crystal & symmetry & case & functional & result \\
\hline
Mo3Ir & Pm-3n & (111) surface & r2SCAN & work function 4.27 eV \\
ScAuO$_{2}$ & R$\bar{3}$m, no. 166 & - & r2SCAN & net magnetic moment 0.00 μB/atom \\
rhombohedral CaPb(BO$_3$)$_2$ & R-3, #148 & - & r2SCAN & electronic permittivity by r2SCAN 3.68 \\
CrInCaS$_{4}$ & Imma, no. 74 & - & r2SCAN & formation energy -1.25 eV/atom \\